Simulation summary

Formula	Symmetry	Theory	Result
Pb2SeTe	Pmmm	PBEsol	bulk modulus B_0 49 GPa
AsBi3Nb4Sc4	Amm2	r2SCAN-L	DOS within ~0.4 eV of E_F 0.731 states/eV per atom